First-principles data

Formula & Symmetry & Method & ΔE$_f$ [eV/atom] \\
\hline
Fe$_2$CoSi & P4/mmm & DFT (PBE) & -0.27 \\